crystal	symmetry	case	method	result
Cu2HfTe3	C2/m	600 K	r2SCAN meta-GGA	lattice contribution to the thermal conductivity 1.2 W m⁻¹ K⁻¹; isotopically pure lattice thermal conductivity 1.2 W m⁻¹ K⁻¹; lattice thermal conductivity including grain-boundary scattering (100 nm grains) 0.88 W m⁻¹ K⁻¹; lattice thermal diffusivity (D_lat) 0.72 mm²/s; constant-volume volumetric heat capacity ρc_v 1.64 MJ/(m³ K); heat-capacity-weighted relative anharmonic linewidth (% of phonon frequency) 5.7
Ca2Mn(PO4)2·2H2O	P-1	300 K	r2SCAN+U	lattice thermal conductivity (κl) along [100] 3.8 W m⁻¹ K⁻¹; phonon thermal conductivity along b 3.4 W m⁻¹ K⁻¹; LTC along the c-axis 3.0 W m⁻¹ K⁻¹